Computed values

- Cu at the (11-24)[1-100] symmetric tilt boundary in hexagonal close-packed Ru, substituting for Ru, 1.55 solute atoms per nm²: r2SCAN shortest Cu–Ru interatomic distance 2.72 Å, QTAIM (Bader) atomic charge of the Cu solute 0.07 e, dilation normal to the GB plane relative to the clean GB -0.01 Å